Calculated properties

When NbFeB4 [Pbam] is calculated with r2SCAN, the bulk resistivity times mean free path along the axis where the product is largest is 23.3 ×10⁻¹⁶ Ω m².